Computed values

Crystal & Symmetry & System & Method & Remark & Initial-state C 1s binding-energy shift from the perfect crystal (one atom 3.1 Å from the defect's centre, the higher in value of 2 sorts there) [eV] & Initial-state C 1s binding-energy shift from the perfect crystal (one atom 3.2 Å from the defect's centre) [eV] & Initial-state C 1s binding-energy shift from the perfect crystal (one atom 3.3 Å from the defect's centre) [eV] & Initial-state Si 2p binding-energy shift from the perfect crystal (one atom 3.3 Å from the defect's centre) [eV] & Initial-state Si 2p binding-energy shift from the perfect crystal (one atom 3.4 Å from the defect's centre) [eV] & Initial-state C 1s binding-energy shift from the perfect crystal (one atom 3.6 Å from the defect's centre) [eV] \\
\hline
4H-carborundum & P6₃mc & nearest-neighbor F_C–Ti_Si pair, 4H structure, charge state +3, at the carbon site coordinated by 4 Si at 1.88 to 1.90 Å and the silicon site coordinated by 4 C at 1.88 to 1.89 Å & DFT (r2SCAN) & such values missed their lab check & 1.43 & 1.51 & 1.64 & 1.12 & 1.11 & 1.42 \\